Simulation summary

Task: estimate the PBEsol result for GeSi$_8$C$_3$ (space group No. 25).
Answer: average DOS within approximately ±0.4 eV of the Fermi level 0.145 states/eV per atom

Q: What does r2SCAN+D3(BJ)-ATM give for As replacing Hg in zincblende HgS (1 of 27 replaced)?
A: The substitution energy E$_{sub}$ is 1.7 eV.

Q: What does PET-OMAD-S (machine-learned potential) give for Mg$_3$AuAg$_2$ (space group No. 123)?
A: The C$_{44}$ is 52.40 GPa, the ν$_H$ is 0.323, the longitudinal wave velocity of the polycrystalline aggregate is 3.803 km s⁻¹, the transverse elastic wave velocity in the polycrystal is 1.944 km s⁻¹ and the elastic Debye temperature θ$_D$ is 249.7 K.

Q: What does r²SCAN give for a Ta$_2$Nb$_4$CN$_5$(100) slab (space group No. 12) (film 16.9 angstroms in thickness)?
A: The electron work function is 3.6 eV.

Task: estimate the r²SCAN result for a Hf$_5$CN$_4$(110) slab (space group No. 12) (film 6.0 angstroms in thickness).
Answer: surface energy γ 2.8 J/m²

Task: estimate the r²SCAN result for Ti substituting for V (8-fold site) in V5W4 (space group I4/mmm) (1 in 15).
Answer: average DOS within approximately ±0.4 eV of the Fermi level 1.040 states/eV per atom

Task: estimate the HSE06 result for an isolated sheet of Pb$_5$SnSe$_6$ (space group No. 38) (2 ML).
Answer: calculated minimum direct energy gap 1.444 eV

Task: estimate the HSE06 result for N replacing O in a sheet of CdSn$_2$O$_2$Br$_2$ (with 16.7% nitrogen).
Answer: calculated largest energy gap near the Fermi level 2.194 eV, calculated energy gap between occupied and unoccupied states 0.854 eV, cell spin magnetic moment 1 Bohr magnetons and maximum local spin moment 0.269 Bohr magnetons